r²SCAN predicts that ZrTaPd10 (space group C2/m, monoclinic) has a lowest optical phonon at the zone centre (negative if imaginary) of 74.40 cm⁻¹. rVV10 predicts that dehydroxylated pyrophyllite (Al2Si4O11) (space group P-1) has a lowest optical phonon at the zone centre (negative if imaginary) of 72.26 cm⁻¹. r²SCAN predicts that Ga2Al2As3P (space group Fmm2) has a lowest optical phonon at the zone centre (negative if imaginary) of 97.51 cm⁻¹, a mean lattice thermal conductivity at 300 K of 33.66 W/(m K) and a mean lattice thermal conductivity at 300 K with a single isotope of each element of 34.35 W/(m K). GGA-PBEsol predicts that InScGe2O7 (space group C2, monoclinic) (same cell size and shape as YScGe2O7) has a lowest optical phonon at the zone centre (negative if imaginary) of 61.41 cm⁻¹, a mean electronic relative permittivity of 4.001 and a long-wavelength refractive index (mean over directions) of 2.000. PET-MAD-S 1.6 (machine-learned potential) predicts that ordered Cu3In0.5Ga0.5 (space group P-6m2, hexagonal) has a lowest optical phonon at the zone centre (negative if imaginary) of 97.01 cm⁻¹. PET-OMat-S (machine-learned potential) gives ordered Mg0.25Zn0.75S0.5Te0.5 (space group C2, monoclinic) ([100] axis strained by +1.6%, remaining dimensions unchanged) a lowest optical phonon at the zone centre (negative if imaginary) of 66.49 cm⁻¹. MACE-MPA-0 (machine-learned potential) predicts that calcium indium oxide (space group P21/m, monoclinic) has a lowest optical phonon at the zone centre (negative if imaginary) of 82.03 cm⁻¹. r²SCAN gives magnesium indium telluride (space group P-42m, tetragonal) a lowest optical phonon at the zone centre (negative if imaginary) of 43.99 cm⁻¹. PET-OMAD-S (machine-learned potential) gives Si2S3O (space group C2) (+1% biaxial strain in the (010) plane) a lowest optical phonon at the zone centre (negative if imaginary) of 98.34 cm⁻¹. GGA-PBEsol gives KTe (space group Pbam) (-1.6% biaxial strain in the (001) plane) a lowest optical phonon at the zone centre (negative if imaginary) of 12.38 cm⁻¹. HSE gives Ta2CrIr (space group P4/mmm, tetragonal) (pressure: 16 GPa) a lowest optical phonon at the zone centre (negative if imaginary) of 121.6 cm⁻¹. PET-MAD-S 1.6 (machine-learned potential) gives SnGe3Si6 (space group I-4m2) (-3% uniaxial strain along [110], other dimensions held) a lowest optical phonon at the zone centre (negative if imaginary) of 66.32 cm⁻¹.